DFT results

Formula	Space group	System	Theory	Remark	Surface energy [J/m^2]
cubic germanium monotelluride	-	(100) surface plane, 18.0 Å thick layer	r²SCAN	doubtful: it includes the strain energy of another functional's geometry	0.11
Cs₃HF₂	Immm	(001) surface plane, 19.2 Å thick layer	SCAN	doubtful: it includes the strain energy of another functional's geometry	0.32